Within r²SCAN+rVV10 and r²SCAN, ordered YInSe0.5S1.5 (P3m1) (remark: signs depend on the cell's orientation) is found to have a piezoelectric matrix element d15 (strain-charge form) of -6.7 pC/N, a piezoelectric matrix element d22 (strain-charge form) of -1.5 pC/N, a piezoelectric matrix element d31 (strain-charge form) of -2.1 pC/N and a piezoelectric matrix element d33 (strain-charge form) of -11.6 pC/N. Within r2SCAN meta-GGA, Na4Al3Ge3O12Cl (P-43n) (remark: signs depend on the cell's orientation) is found to have a piezoelectric matrix element d14 (strain-charge form) of 6.7 pC/N.